First-principles data

NiAs-type AlP (P63/mmc), (10-10) surface, 15.5 Å film by LDA → vacuum work function 5.77 eV
D022 niobium trialuminide, Cd substitutional on Nb (Cd_{Nb}), 20% Cd doping by optB86b-vdW → density of states within about 0.4 eV of the Fermi energy 0.347 states/eV per atom
FrSeO2F (P21/m), (010) surface, 16.5 Å film by HSE06 → E_vac − E_CBM 2.23 eV
TiAl (titanium aluminide) (No. 141), (001) surface plane, 8.7 Å thick by PBEsol → density of states within about 0.2 eV of the Fermi energy 0.922 states/eV per atom
Ru3CoAl4 (No. 123), Ni substitutional on Co (Ni_{Co}), 1/4 substitution by HSE06 → density of states within about 0.4 eV of the Fermi energy 0.462 states/eV per atom
L12 Ni3Ge (Pm-3m), (111) surface, 8.1 Å film by LDA → density of states within about 0.2 eV of the Fermi energy 1.255 states/eV per atom
Cs2AgF4(001) slab (No. 139), 14.4 Å thick by r2SCAN → vacuum work function 4.31 eV
AgSb3 (No. 166) by PBEsol → average volume per atom 25.5 Å³ per atom
TiSi6C7 (No. 44), Ge substitutional on Si (Ge_{Si}) (site 1 of 3), 3.33% Ge doping by GFN1-xTB (tight binding) → theoretical largest eigenvalue gap in the neighborhood of the Fermi level 0.904 eV, theoretical highest occupied to lowest unoccupied eigenvalue gap 0.904 eV
Pt2B (No. 194), Ag substitutional on Pt (Ag_{Pt}), 1/16 substitution by HSE06 → density of states within about 0.4 eV of the Fermi energy 0.359 states/eV per atom
SnGe9 (No. 44), neutral O at an interstitial site (O_{i}), 30-site supercell by PBEsol (remark: doubtful: it relaxed to a cell whose proportions differ from the given one's by over 8%) → density of states within about 0.4 eV of the Fermi energy 0.044 states/eV per atom
TiMo5Pt2 (P-4m2), neutral Ti vacancy, 32-atom cell by HSE06 → density of states within about 0.4 eV of the Fermi energy 0.719 states/eV per atom